SevenNet-0+D3(BJ) (machine-learned potential) predicts that the (101) surface of rutile SnO2 [P42/mnm] (8.0 Å film) has a surface energy of 1.63 J/m^2.
HISS gives a (10-11)-oriented surface of Pt2PdGe4 [R-3m] (d_slab = 10.2 Å) (remark: doubtful: it includes the strain energy of another functional's geometry) a surface energy of 0.83 J/m^2.